At the GGA-PBEsol level, an As substitutional on N (As_N) in Sc2TiSnN in P4/mmm (1 out of 6) shows a substitution energy of 3.78 eV.
At the HSE level, a Pt substitutional on Ir (Pt_Ir) in IrAg2Zn5 in C2/m (1 out of 4) shows a substitution energy of -0.70 eV.
According to N12, a Fe substitutional on Ni (Fe_Ni) in Ni2Mn3O8 in C2/m (1 out of 8) (remark: doubtful: it includes the strain energy of another functional's geometry) has a substitution energy of -0.63 eV.
At the PET-OMAD-S (machine-learned potential) level, an In substitutional on Al (In_Al) in Ag4Zn2Al in Cmmm (1 out of 4) shows a substitution energy of 0.34 eV.
At the MACE-MPA-0 (machine-learned potential) level, an In substitutional on Sn (In_Sn) (site 1 of 3) in AuSn4Sb3 in Pmn21 (1 out of 16) shows a substitution energy of -0.17 eV.
At the r²SCAN level, a Ga substitutional on Pt (Ga_Pt) in A15 Mo3Pt (1 out of 8) shows a substitution energy of -0.37 eV.
According to GGA-PBEsol, a P substitutional on S (P_S) (site 3 of 5) in ordered Mg0.5Zn0.5S0.625Te0.375 in P3m1 (1 out of 15) has a substitution energy of 1.78 eV.
At the r²SCAN level, a Si substitutional on P (Si_P) in Sn3PO4F3 in R3 (1 out of 4) shows a substitution energy of 0.77 eV.